crystal, space group, case, method, remark, ΔE_sub [eV]
CaGeO3 perovskite, Pnma, "V substituting for Ge, 1 in 8", r2SCAN+rVV10, -, -2.6
SbSI, C2/m, "Se substituting for I, 1 in 12", SevenNet-0+D3(BJ) (machine-learned potential), -, 0.9
Mo3Al8, "C2/m, no. 12", "cadmium-on-aluminum substitution (site 2 of 4), 1 in 24", SG4, -, 1.4
Al4P3As, "P3m1, no. 156", "silicon-on-arsenic substitution, 1 in 4", r2SCAN+rVV10, doubtful: it includes the strain energy of another functional's geometry, 2.4